[HSE06 hybrid DFT] Cs2SnCl4Br2 [I4/mmm], Te substituting for Cl, 1 in 16: lattice constant a = 7.783 Å, lattice constant c = 10.70 Å, mean distance from the doped site to its nearest neighbour = 2.779 Å, change in volume per atom = 1.831 %
[DFT (PBEsol)] Hf4ZnN3 [P63/mmc], Co replacing Zn (Co_Zn), site fraction 1/6: density of states within about 0.4 eV of the Fermi level = 0.379 states/eV per atom
[DFT (PBEsol)] Y6AlTe2 [P-62m], neutral interstitial Y (Y_i), relative to the pure elements, supercell of 27 atoms: defect formation energy = 2.44 eV
[DFT (PBEsol)] CaMnSb2 [P4/nmm], neutral Mn-on-Sb antisite defect (Mn_Sb) (4-fold site), relative to the pure elements, supercell of 32 atoms (remark: not the ground state; doubtful: it relaxed to a cell whose proportions differ from the given one's by over 8%): defect formation energy = 2.79 eV
[MS-B86bl] Ta4WSe10 [Cm], atomically thin sheet, thickness 1 layer: density of states within about 0.2 eV of the Fermi level = 0.488 states/eV per atom
[r2SCAN meta-GGA] Sc4OsCl4 [C2/c], (001) surface, 12.1 Å film: electron affinity = 3.32 eV
[PET-OMat-S (machine-learned potential)] Li2AuGe [F-43m], neutral Li-on-Au antisite, 32-atom cell, from the pure elements: defect formation energy = 0.64 eV
[HISS] (100) SrIr2Ge2 surface [I4/mmm], slab thickness = 6.3 Å (remark: doubtful: it includes the strain energy of another functional's geometry): surface energy = 1.58 J/m2